IrTiV3Zr (space group No. 160)
functional: BEEF-vdW
density of states N(E) averaged over approximately EF ± 0.4 eV: 0.892 states/eV per atom
formation energy referenced to the R-3m phases of Zr2V3Ir and Ti2V3Ir: 6.676 meV/atom

CsLiSe (space group No. 11)
functional: HSE06
cell length a: 5.374 angstrom
cell length b: 5.401 angstrom
c-axis length: 8.552 angstrom
theoretical density: 3.084 g/cm3
average nearest-neighbor distance: 2.756 angstrom
avg. distance from Se to its 2 NNs: 2.336 angstrom

Ca3Cu4 (space group R-3)
functional: rev-vdW-DF2
density of states N(E) averaged over approximately EF ± 0.4 eV: 0.480 states/eV per atom

Y3IrO (space group Cmcm), (100) surface, 7.3 Å film
functional: SevenNet-l3i5 (machine-learned potential)
surface energy per unit area: 0.60 J m-2

Al2Ti (space group No. 65)
functional: v2-sregTM
density of states N(E) averaged over approximately EF ± 0.4 eV: 0.469 states/eV per atom

OPtS3Ti (space group No. 8)
functional: PBEsol
remark: doubtful: the cell and its end members may not have kept one structure
formation energy referenced to the I41md phases of TiPtO4 and TiPtS4: 54.90 meV/atom

OSiTi3 (space group No. 63)
functional: SevenNet-l3i5 (machine-learned potential)
formation energy: -1.51 eV/atom

(100)-oriented La2MgY surface (space group No. 119), 12.3 Å thick layer
functional: r2SCAN
surface energy per unit area: 0.80 J m-2

Bi4CuTe7 (space group No. 164)
functional: rVV10
density of states N(E) averaged over approximately EF ± 0.4 eV: 0.488 states/eV per atom

BiCsKLaSe4 (space group No. 10)
functional: SevenNet-0 (machine-learned potential)
VRH shear modulus G: 12.66 GPa
polycrystalline Young's modulus (Hill): 33.07 GPa
highest phonon frequency at q = 0 for the cell used in the calculation: 146.2 1/cm
formation energy referenced to the P2/m phases of Cs2LaBiSe4 and K2LaBiSe4: 15.73 meV/atom
Poisson's ratio from the Hill-averaged bulk and shear moduli: 0.306
polycrystalline longitudinal sound velocity: 3.008 km/s

(001)-oriented PbSe2Sn surface (space group No. 129), 12.1 Å thick layer
functional: HSE03
calculated band gap Eg: 0.76 eV

Al3Au2HfPtZr2 (space group No. 38), Ni at the Au position, substituted fraction x = 1/8
functional: r2SCAN+rVV10
density of states N(E) averaged over approximately EF ± 0.4 eV: 0.398 states/eV per atom